First-principles data

According to LAK, Ni$_{2}$ZrSi$_{2}$ [I4/mmm, tetragonal] has a DOS near E$_{F}$ (about ±0.2 eV) of 0.551 states/eV per atom.

At the DFT (r2SCAN) level, RhNaRb$_{2}$I$_{2}$Br$_{4}$ [C2/m, monoclinic] shows a calculated density of 4.076 g/cm3, a mean nearest-neighbour distance of 2.782 Å, an a of 13.14 Å, a lattice parameter b of 7.673 Å, a lattice parameter c of 7.182 Å and a cell angle beta (conventional cell) of 101.6 degrees.